Calculated properties

r2SCAN+rVV10 gives a HfSe2 (0001) [P-3m1]/Ba3V2O8 (0001) [R-3m] junction a work of separation of 0.266 J m-2, a smallest cross-interface atomic separation of 3.28 angstrom and an interface dipole potential step ΔV of 0.582 eV.

r2SCAN+rVV10 gives an Ar (100) [Fm-3m]/La2Hf2O7 (110) [Fd-3m] junction a work of separation of 0.169 J m-2, a smallest cross-interface atomic separation of 3.15 angstrom and an interface dipole potential step ΔV of -0.328 eV.

r2SCAN+rVV10 predicts that an AgBr (100) [Fm-3m]/LaOBr (001) [P4/nmm] junction has a work of separation of 0.513 J m-2, a smallest cross-interface atomic separation of 2.81 angstrom and an interface dipole potential step ΔV of 0.408 eV.

r2SCAN+rVV10 gives an Al2O3 (0001) [R-3c]/TmN (100) [Fm-3m] junction a work of separation of 1.95 J m-2, a smallest cross-interface atomic separation of 1.86 angstrom and an interface dipole potential step ΔV of -0.766 eV.

r2SCAN+rVV10 predicts that a Mg (0001) [P63/mmc]/NdHg (110) [Pm-3m] junction has a work of separation of 1.45 J m-2, a smallest cross-interface atomic separation of 2.82 angstrom and a Φ(Mg) − Φ(NdHg) of 0.369 eV.

r2SCAN+rVV10 predicts that P4/mmm MnGa(001) on P4/nmm BiOCl(001) (remark: this method failed a lab check: work of separation) has a work of separation of 0.511 J m-2.

r2SCAN+rVV10 gives a NbSe2 (0001) [P63/mmc]/ZrTe (10-10) [P-6m2] junction a work of separation of 0.348 J m-2, a smallest cross-interface atomic separation of 3.55 angstrom and a Φ(NbSe2) − Φ(ZrTe) of 1.15 eV.

r2SCAN+rVV10 gives Pm-3n V3Sn(110) on F-43m BeS(110) (remark: this method failed a lab check: work of separation) a work of separation of 2.52 J m-2.

r2SCAN+rVV10 gives F-43m GaAs(111)A on R-3c Al2O3(0001), fit 2 a work of separation of 0.974 J m-2, a smallest cross-interface atomic separation of 2.17 angstrom and an interface dipole potential step ΔV of 1.35 eV.

r2SCAN+rVV10 predicts that a LuVO4 (100) [I41/amd]/InSe (0001) [P63/mmc] junction has a work of separation of 0.274 J m-2, a smallest cross-interface atomic separation of 3.10 angstrom and an interface dipole potential step ΔV of -0.0669 eV.

r2SCAN+rVV10 predicts that Fm-3m NaI(100) on Fm-3m MnO(100) has a work of separation of 0.359 J m-2, a smallest cross-interface atomic separation of 3.26 angstrom and an interface dipole potential step ΔV of -0.500 eV.

r2SCAN+rVV10 predicts that a FeCo (110) [Pm-3m]/NiAl (110) [Pm-3m] junction has a work of separation of 4.69 J m-2, a smallest cross-interface atomic separation of 2.47 angstrom and a Φ(FeCo) − Φ(NiAl) of 0.0993 eV.

r2SCAN+rVV10 gives a Co2FeAl (111) [Fm-3m]/Al2O3 (0001) [R-3c] junction (remark: this method failed a lab check: work of separation) a work of separation of 1.77 J m-2.

r2SCAN+rVV10 gives a BN (0001) [P63/mmc]/SiGe (110) [F-43m] junction, lattice match 2 a work of separation of 0.268 J m-2, a smallest cross-interface atomic separation of 3.44 angstrom and an interface dipole potential step ΔV of -0.336 eV.

r2SCAN+rVV10 gives P4/nmm SnO(001) on P21/c La2Si2O7(011) a work of separation of 0.315 J m-2, a smallest cross-interface atomic separation of 3.19 angstrom and an interface dipole potential step ΔV of 0.976 eV.

r2SCAN+rVV10 gives Ta-terminated Ta2N (0001) (ε-Fe2N type) with a Li (110) overlayer a work of separation of 2.23 J m-2, a work of adhesion (capped at twice the metal surface energy) of 1.10 J m-2, an equilibrium contact angle of 0 degrees and an interfacial distance of 2.48 angstrom.

r2SCAN+rVV10 predicts that Fm-3m Pt(100) on P-6m2 NbN(10-12) has a work of separation of 5.67 J m-2, a smallest cross-interface atomic separation of 2.45 angstrom and a Φ(Pt) − Φ(NbN) of 1.79 eV.

r2SCAN+rVV10 predicts that Y(0001) on CaF2(111) (fluorite structure) (remark: this method failed a lab check: a work of adhesion's change between two substrates) has a work of separation of 0.740 J m-2, a work of adhesion (capped at twice the metal surface energy) of 0.743 J m-2 and an equilibrium contact angle of 113 degrees.

r2SCAN+rVV10 gives a Ti5Te4 (100) [I4/m]/ZnTe (110) [F-43m] junction (remark: this method failed a lab check: work of separation) a work of separation of 0.157 J m-2.

r2SCAN+rVV10 gives a MgO (100) [Fm-3m]/InGaSb2 (001) [P-4m2] [zincblende (100)] junction a work of separation of 0.429 J m-2, a smallest cross-interface atomic separation of 1.97 angstrom and an interface dipole potential step ΔV of -1.16 eV.

r2SCAN+rVV10 gives a Ca3Ti2O7 (110) [Cmc21]/4H SiC (11-20) junction a work of separation of 2.45 J m-2, a smallest cross-interface atomic separation of 1.67 angstrom and an interface dipole potential step ΔV of -2.57 eV.

r2SCAN+rVV10 predicts that a GaSe (0001) [P-6m2]/La2O3 (0001) [P-3m1] junction has a work of separation of 0.422 J m-2, a smallest cross-interface atomic separation of 3.38 angstrom and an interface dipole potential step ΔV of -0.151 eV.

r2SCAN+rVV10 gives a TiO2 (110) [P42/mnm]/ZrO2 (100) [P42/nmc] junction a work of separation of 1.29 J m-2, a smallest cross-interface atomic separation of 1.74 angstrom and an interface dipole potential step ΔV of 1.62 eV.

r2SCAN+rVV10 gives an AlN (10-10) [P63mc]/InGa3N4 (010) [Cm] [wurtzite (11-20)] junction, lattice match 2 a work of separation of 1.91 J m-2, a smallest cross-interface atomic separation of 1.88 angstrom and an interface dipole potential step ΔV of -0.148 eV.